First-principles data

With vdW-DF-cx, we obtain for a neutral copper monovacancy in rhombohedral Cu3Mg2Ni in R-3m (cell size N_atoms = 24) an electronic density of states near the Fermi level (within about 0.4 eV) of 0.424 states/eV per atom. Calculations on a substitutional niobium dopant (site 1 of 2) in 4H-Ag (substitution level 1/36) with r2SCAN yield an electronic density of states near the Fermi level (within about 0.4 eV) of 0.356 states/eV per atom. With r2SCAN, we obtain for a neutral W vacancy in W2Ir9Ni in P4/mmm (48-atom cell, from the pure elements) a formation enthalpy of 3.18 eV. Calculations on Co6PdNi in P3m1 with r2SCAN yield an electronic density of states near the Fermi level (within about 0.4 eV) of 0.828 states/eV per atom, a spin polarization near the Fermi level of -66.79 % and a largest atomic spin magnetic moment of 2.038 Bohr magnetons. With SevenNet-0 (machine-learned potential), we obtain for the (10-10) surface of LiYbCu2P2 in P-3m1 (6.8 Å film) a surface energy of 1.28 J/m². Calculations on a neutral native zirconium interstitial in hexagonal Hf3Mg3Zr in P63/m (28-atom supercell, referenced to the pure elements) with HSE06 (remark: doubtful: it includes the strain energy of another functional's geometry) yield a formation enthalpy of 2.41 eV. With SCAN+rVV10, we obtain for S substituting for Se (site 1 of 2) in a sheet of ReSeTe (1 in 12) (remark: doubtful) an electron affinity χ of 3.84 eV. With HSE06, we obtain for a neutral Ta vacancy (next to 3 N and 3 O) in SrTaNO2 in Pm (30-atom cell, from the pure elements) (remark: doubtful: it includes the strain energy of another functional's geometry) a formation enthalpy of 8.16 eV. With r2SCAN, we obtain for a (110)-oriented surface of orthorhombic Fr2Se3 in Cmc21 (19.5 Å slab) a theoretical E_g of 1.22 eV. Calculations on Co2AgCu3 in P3m1 with r2SCAN yield a unit-cell parameter a of 2.592 Å and a lattice constant c of 12.69 Å. Calculations on a (001)-oriented surface of orthorhombic Br3K2Tl in Immm (7.0 Å slab) with HSE12 yield an electron affinity χ of 1.22 eV. Calculations on monoclinic Cd2Nb2O7 in C2/m with PBEsol yield an absorption edge at α = 10 μm⁻¹ of 3.584 eV, a 589 nm reflectivity of 13.72 %, a RI at 589 nm of 2.177, an optical constant k at λ = 589 nm of 0.000, a RI at 193 nm of 2.341 and an optical constant k at λ = 193 nm of 0.894. Calculations on trigonal CdCl6CsSc in P312 with HSE06 yield a mean atomic volume of 34.1 Å3/atom. Calculations on a (100)-oriented surface of monoclinic Nb5Ta6 in C2/m (5.9 Å slab) with HSE06 yield an electronic density of states near the Fermi level (within about 0.2 eV) of 0.886 states/eV per atom. With AM05, we obtain for tellurium at the aluminum position in chalcopyrite AlCuSe2 in I-42d (substitution level 1/8) a theoretical occupied-unoccupied gap of 0.000 eV. Calculations on hexagonal CrLiO4Rb in P63 with GW (G0W0 from HSE06) yield a theoretical largest gap near E_F of 6.378 eV and a theoretical occupied-unoccupied gap of 6.378 eV.